Compound; Space group; System; Method; Remark; Mean electron mass [m_e]
RbBrF2; R-3m; -; GGA-PBEsol; -; 1.08
PbTe2Zn; P3m1; two-dimensional (2D) nanosheet, 1 layer; r²SCAN; -; 0.14
As2GeTe4; R-3m; two-dimensional (2D) nanosheet, 2 layers; HSE06; -; 0.06
MoS6Te4W4; Cm; two-dimensional (2D) nanosheet, 2 layers; r2SCAN+D3(BJ)-ATM; -; 0.61
ordered Al1.5Ga0.5Se3; Cm; -; PBEsol+D3(BJ); doubtful; 0.40
SbGaS2Te; Cc; -; r²SCAN; doubtful; 0.65
CsLi2O4RbSi; P-1; -; r²SCAN; -; 0.47
AgAu3Ca2Ge2S8; P2; -; r²SCAN; -; 0.33
Ba2O8Sr4Ti; I4/mmm; -; r²SCAN; -; 0.60
HfO6Sr2Ti; I4/m; -; TASK; doubtful; 0.90
Hf5S2Se10Zr; P1; -; r2SCAN+D3(BJ); doubtful; 0.52
SrGa2O4; Fd-3m; -; r2SCAN+D3(BJ)-ATM; -; 0.30
AcZn2VN4; I-42m; -; BEEF-vdW; -; 0.87
PdTl2Br5Cl; I4mm; -; GGA-PBEsol; doubtful: the gap is so narrow that the bands may be inverted; 0.33
ordered HfS1.5Se0.5; Pm; -; GAM; -; 0.59
Bi2Ca4O2Sr; Pmm2; -; GGA-PBEsol; -; 0.15
AlGaIn3P6Sc; C2; -; PBEsol+SOC; -; 0.41
ordered Al0.5In1.5O3; Cm; -; GGA-PBEsol; -; 0.19
AsBi3Cl4Te4; Cm; -; rev-vdW-DF2; -; 0.27
NaAg4Cl5; I4/mmm; -; GGA-PBEsol; -; 0.28
Ge2PtS2Te2; C2/m; -; r2SCAN+D3(BJ); doubtful: the gap is so narrow that the bands may be inverted; 0.15
I6MnSbTl; P312; -; GGA-PBEsol; doubtful: two programs disagree under PBEsol; 0.98
IScTe; Pmmn; two-dimensional (2D) nanosheet, 3 layers; rVV10; doubtful; 1.03
BrCl2Cs; P63/mmc; -; GGA-PBEsol; -; 1.49